First-principles data

| formula | space group | method | net magnetic moment μ [Bohr magnetons per atom] |
|---|---|---|---|
| O6 Sc5 | C2/m | r2SCAN meta-GGA | 0.0 |
| Ru3AuAl4 | Pmmm | r2SCAN meta-GGA | 0.0 |